Within r2SCAN, CuFeTiSb (space group #216) is found to have a cell volume per atom of 14.6 Å3/atom.